* orthorhombic Pt$_2$GeSi(100) surface (Pmn2$_1$), t$_{film}$ = 7.3 Å: PBE average nearest-neighbor distance ⟨d$_{NN}$⟩ 2.427 Å, film thickness measured between the outermost atomic centers 5.857 Å, shortest nearest-neighbor distance 2.365 Å
* rhombohedral HfZrC$_2$(10$\bar{1}$0) surface (R$\bar{3}$m), t$_{film}$ = 3.8 Å: PBE average nearest-neighbor distance ⟨d$_{NN}$⟩ 2.172 Å, film thickness measured between the outermost atomic centers 2.330 Å, shortest nearest-neighbor distance 2.146 Å
* orthorhombic MoW$_5$(010) surface (Cmmm), t$_{film}$ = 13.5 Å: PBE average nearest-neighbor distance ⟨d$_{NN}$⟩ 2.707 Å, film thickness measured between the outermost atomic centers 11.12 Å, shortest nearest-neighbor distance 2.672 Å
* O3-KCrS$_2$(11$\bar{2}$0) surface, t$_{film}$ = 5.4 Å: r2SCAN average nearest-neighbor distance ⟨d$_{NN}$⟩ 2.504 Å, film thickness measured between the outermost atomic centers 4.760 Å, shortest nearest-neighbor distance 2.240 Å
* monoclinic Bi$_4$PO$_4$Cl(010) surface (C2/m), t$_{film}$ = 7.7 Å: PBEsol average nearest-neighbor distance ⟨d$_{NN}$⟩ 2.272 Å, film thickness measured between the outermost atomic centers 6.000 Å, shortest nearest-neighbor distance 2.068 Å
* monoclinic GeSiO$_4$(100) surface (P2$_1$), t$_{film}$ = 4.4 Å: PBEsol average nearest-neighbor distance ⟨d$_{NN}$⟩ 1.652 Å, film thickness measured between the outermost atomic centers 2.342 Å, shortest nearest-neighbor distance 1.605 Å
* Al2NP (R3m), (11-20) surface, 5.2 Å film: PBEsol average nearest-neighbor distance ⟨d$_{NN}$⟩ 1.970 Å, film thickness measured between the outermost atomic centers 4.314 Å, shortest nearest-neighbor distance 1.810 Å
* rhombohedral ZnSiPAs(11$\bar{2}$0) surface (R3m), t$_{film}$ = 9.7 Å: PBE average nearest-neighbor distance ⟨d$_{NN}$⟩ 2.331 Å, film thickness measured between the outermost atomic centers 8.755 Å, shortest nearest-neighbor distance 2.246 Å
* tetragonal CsNaAu$_2$(110) surface (P4/mmm), t$_{film}$ = 5.6 Å: PBE average nearest-neighbor distance ⟨d$_{NN}$⟩ 3.145 Å, film thickness measured between the outermost atomic centers 3.307 Å, shortest nearest-neighbor distance 2.948 Å
* monoclinic HfZrS$_2$Te$_2$ (Pm), two-dimensional (2D) nanosheet, 1 monolayer: PBE+D3(BJ) average nearest-neighbor distance ⟨d$_{NN}$⟩ 2.650 Å, distance between the outermost atomic planes 3.249 Å, lattice parameter a 3.765 Å, b-axis length 6.518 Å
* orthorhombic Fe$_2$Co$_2$PtNi(010) surface (Amm2), t$_{film}$ = 3.6 Å: PBEsol average nearest-neighbor distance ⟨d$_{NN}$⟩ 2.408 Å, film thickness measured between the outermost atomic centers 2.253 Å, shortest nearest-neighbor distance 2.373 Å
* tetragonal Si$_2$CGe(100) surface (P$\bar{4}$m2), t$_{film}$ = 12.2 Å: PBEsol average nearest-neighbor distance ⟨d$_{NN}$⟩ 2.052 Å, film thickness measured between the outermost atomic centers 12.01 Å, shortest nearest-neighbor distance 1.833 Å
* monoclinic SnGeS$_2$(010) surface (Cm), t$_{film}$ = 5.8 Å: LDA average nearest-neighbor distance ⟨d$_{NN}$⟩ 2.416 Å, film thickness measured between the outermost atomic centers 3.903 Å, shortest nearest-neighbor distance 2.202 Å
* cubic Ag(001) surface (Fm$\bar{3}$m), t$_{film}$ = 8.1 Å: PBEsol average nearest-neighbor distance ⟨d$_{NN}$⟩ 2.841 Å, film thickness measured between the outermost atomic centers 6.020 Å, shortest nearest-neighbor distance 2.841 Å
* Zn2SSe (Cm), (010) surface, 3.9 Å film: PBEsol average nearest-neighbor distance ⟨d$_{NN}$⟩ 2.275 Å, film thickness measured between the outermost atomic centers 2.587 Å, shortest nearest-neighbor distance 2.236 Å
* WP2 (Cmc21), (010) surface, 22.3 Å film: PBEsol average nearest-neighbor distance ⟨d$_{NN}$⟩ 2.270 Å, film thickness measured between the outermost atomic centers 21.29 Å, shortest nearest-neighbor distance 2.146 Å